compound, method, remark, result
BaSnO3(100) [Pm-3m]/HfSiO4(110) [I41/amd], r2SCAN+rVV10, -, work per unit area to separate the interface into two free surfaces 1.33 J/m^2; shortest distance across the interface 2.01 Å; interface dipole -1.85 eV
I4/mcm BaTe2(112) on P63/mmc InSe(0001), r2SCAN+rVV10, -, work per unit area to separate the interface into two free surfaces 0.313 J/m^2; shortest distance across the interface 3.19 Å; interface dipole -0.332 eV
BaTiO3(11-20) [R3m]/CdSnP2(110) [I-42d], r2SCAN+rVV10, -, work per unit area to separate the interface into two free surfaces 1.08 J/m^2; shortest distance across the interface 2.11 Å; interface dipole -1.86 eV
MnO2(100) [P42/mnm]/InP(110) [F-43m], r2SCAN+rVV10, -, work per unit area to separate the interface into two free surfaces 1.21 J/m^2; shortest distance across the interface 2.11 Å; interface dipole 1.72 eV
BP(110) [F-43m]/Si3N4(10-10) [P63/m], r2SCAN+rVV10, -, work per unit area to separate the interface into two free surfaces 2.24 J/m^2; shortest distance across the interface 1.55 Å; interface dipole -0.0655 eV
"Cmc21 Gd3GaO6(110) on Pnma GeS(100), fit 2", r2SCAN+rVV10, -, work per unit area to separate the interface into two free surfaces 0.668 J/m^2; shortest distance across the interface 1.99 Å; interface dipole -1.61 eV
interface between Pb(111) and bixbyite-structured In2O3(110), r2SCAN+rVV10, this method failed a lab check: a work of adhesion's change between two substrates, reversible work per unit area to separate the interface into two free surfaces 1.02 J/m^2; W_adh (upper limit 2 × metal surface energy) 0.931 J/m^2; angle of contact 0 °
interface between Ni(111) and LaAlO3(11−20), r2SCAN+rVV10, this method failed a lab check: a work of adhesion's change between two substrates, reversible work per unit area to separate the interface into two free surfaces 1.46 J/m^2; W_adh (upper limit 2 × metal surface energy) 1.46 J/m^2; angle of contact 114 °
P42/mnm MoO2(100) on Pnma NdScO3(001), r2SCAN+rVV10, this method failed a lab check: work of separation, work per unit area to separate the interface into two free surfaces 1.28 J/m^2
P4/nmm CaHCl(001) on Cmcm Ta3N5(110), r2SCAN+rVV10, -, work per unit area to separate the interface into two free surfaces 0.374 J/m^2; shortest distance across the interface 3.03 Å; interface dipole -0.368 eV
"BaZrO3(100) [Pm-3m]/GaAs(100) [F-43m], fit 2", r2SCAN+rVV10, -, work per unit area to separate the interface into two free surfaces 1.23 J/m^2; shortest distance across the interface 1.89 Å; interface dipole -0.953 eV
Fm-3m ZrO2(110) on F-43m AlSb(110), r2SCAN+rVV10, -, work per unit area to separate the interface into two free surfaces 1.27 J/m^2; shortest distance across the interface 1.76 Å; interface dipole -2.64 eV
NbN(10-11) [P-6m2]/GdScO3(001) [Pnma], r2SCAN+rVV10, this method failed a lab check: work of separation, work per unit area to separate the interface into two free surfaces 2.52 J/m^2
NiPS3(001) [C2/m]/MoSe2(0001) [P63/mmc], r2SCAN+rVV10, -, work per unit area to separate the interface into two free surfaces 0.335 J/m^2; shortest distance across the interface 3.72 Å; interface dipole -0.126 eV
InP(110) [F-43m]/BaSrTi2O6(110) [I4mm] [perovskite (100)], r2SCAN+rVV10, -, work per unit area to separate the interface into two free surfaces 0.746 J/m^2; shortest distance across the interface 2.23 Å; interface dipole 0.179 eV
Ta2O5(110) [C2/c]/CaMg2N2(10-11) [P-3m1], r2SCAN+rVV10, -, work per unit area to separate the interface into two free surfaces 2.05 J/m^2; shortest distance across the interface 1.85 Å; interface dipole 0.887 eV
Mo2N(001) [I41/amd]/NbIr3(100) [Pm-3m], r2SCAN+rVV10, -, work per unit area to separate the interface into two free surfaces 4.60 J/m^2; shortest distance across the interface 2.20 Å; contact potential difference Φ(Mo2N) − Φ(NbIr3) -1.34 eV
Au(100) [Fm-3m]/AgInO2(01-12) [R-3m], r2SCAN+rVV10, this method failed a lab check: work of separation, work per unit area to separate the interface into two free surfaces 1.24 J/m^2
Pt(111) on ZrSiO4(100) (zircon structure), r2SCAN+rVV10, this method failed a lab check: a work of adhesion's change between two substrates, reversible work per unit area to separate the interface into two free surfaces 0.910 J/m^2; W_adh (upper limit 2 × metal surface energy) 0.908 J/m^2; angle of contact 125 °
Fm-3m CaS(100) on Cc Ga2Se3(010), r2SCAN+rVV10, -, work per unit area to separate the interface into two free surfaces 0.581 J/m^2; shortest distance across the interface 2.39 Å; interface dipole -1.49 eV
"Ho2O2Se(0001) [P-3m1]/CaHCl(001) [P4/nmm], fit 2", r2SCAN+rVV10, -, work per unit area to separate the interface into two free surfaces 0.266 J/m^2; shortest distance across the interface 3.12 Å; interface dipole 0.263 eV
Y5Si3(10-10) [P63/mcm]/TiN(100) [Fm-3m], r2SCAN+rVV10, -, work per unit area to separate the interface into two free surfaces 1.68 J/m^2; shortest distance across the interface 2.31 Å; contact potential difference Φ(Y5Si3) − Φ(TiN) 0.177 eV
Ta(100) [Im-3m]/MgCO3(10-14) [R-3c], r2SCAN+rVV10, this method failed a lab check: work of separation, work per unit area to separate the interface into two free surfaces 0.750 J/m^2
Im-3m Li(100) on P63mc Ru7B3(10-10), r2SCAN+rVV10, -, work per unit area to separate the interface into two free surfaces 2.98 J/m^2; shortest distance across the interface 2.22 Å; contact potential difference Φ(Li) − Φ(Ru7B3) -1.73 eV
Cmcm HfSi2(001) on Cmcm YSi(111), r2SCAN+rVV10, -, work per unit area to separate the interface into two free surfaces 1.99 J/m^2; shortest distance across the interface 2.31 Å; contact potential difference Φ(HfSi2) − Φ(YSi) 0.634 eV
P4/mmm FePt(101) on P63/mcm Nb5N6(0001), r2SCAN+rVV10, -, work per unit area to separate the interface into two free surfaces 2.92 J/m^2; shortest distance across the interface 2.71 Å; contact potential difference Φ(FePt) − Φ(Nb5N6) 1.30 eV
Ta(110) [Im-3m]/Tb2O2Te(101) [I4/mmm], r2SCAN+rVV10, this method failed a lab check: work of separation, work per unit area to separate the interface into two free surfaces 1.35 J/m^2
SiC(110) [F-43m]/CdSiAs2(101) [I-42d], r2SCAN+rVV10, -, work per unit area to separate the interface into two free surfaces 0.744 J/m^2; shortest distance across the interface 2.22 Å; interface dipole 0.217 eV
"RbBr(110) [Fm-3m]/AlP(110) [F-43m], fit 2", r2SCAN+rVV10, -, work per unit area to separate the interface into two free surfaces 0.438 J/m^2; shortest distance across the interface 2.49 Å; interface dipole -2.60 eV
"V(100) [Im-3m]/HfSi2(001) [Cmcm], fit 4", r2SCAN+rVV10, -, work per unit area to separate the interface into two free surfaces 4.24 J/m^2; shortest distance across the interface 2.39 Å; contact potential difference Φ(V) − Φ(HfSi2) -0.609 eV
NiSi2(110) [Fm-3m]/Ca3AsN(100) [Pnma], r2SCAN+rVV10, this method failed a lab check: work of separation, work per unit area to separate the interface into two free surfaces 0.981 J/m^2
"Pt3Te4(0001) [R-3m]/Cu(100) [Fm-3m], fit 3", r2SCAN+rVV10, -, work per unit area to separate the interface into two free surfaces 1.52 J/m^2; shortest distance across the interface 2.50 Å; contact potential difference Φ(Pt3Te4) − Φ(Cu) 0.141 eV